Calculated properties

At the r2SCAN level, the Fe-Co-Ga compound FeCoGa2 [P4/mmm] shows a real part ε_1 of the complex permittivity for 633 nm light of 3.3 and an imaginary part of the relative permittivity at 633 nm of 23. At the r2SCAN level, AuSc6Se3S2 [C2/m] shows a real part ε_1 of the complex permittivity for 633 nm light of -4.9 and an imaginary part of the relative permittivity at 633 nm of 9.4. At the r2SCAN level, the Y-Hf-Ir compound YHf2Ir2 [I4/mmm] shows a real part ε_1 of the complex permittivity for 633 nm light of 1.7 and an imaginary part of the relative permittivity at 633 nm of 15. According to r2SCAN, the Ta-Rh-Pt compound TaRh6Pt5 [Cmmm] has a real part ε_1 of the complex permittivity for 633 nm light of -17 and an imaginary part of the relative permittivity at 633 nm of 28. At the r2SCAN level, the Fe-Al compound Fe5Al2 [R-3m] shows a real part ε_1 of the complex permittivity for 633 nm light of -3.7 and an imaginary part of the relative permittivity at 633 nm of 17. According to r2SCAN, SrMg2Zn2In2 [R-3m] has a real part ε_1 of the complex permittivity for 633 nm light of 4.0 and an imaginary part of the relative permittivity at 633 nm of 31. According to r2SCAN, MgZn3Sb3 (magnesium zinc antimonide) [R-3] has a real part ε_1 of the complex permittivity for 633 nm light of 12 and an imaginary part of the relative permittivity at 633 nm of 9.6. At the r2SCAN level, ZrScCSe [P63mc] shows a real part ε_1 of the complex permittivity for 633 nm light of 9.2 and an imaginary part of the relative permittivity at 633 nm of 9.6.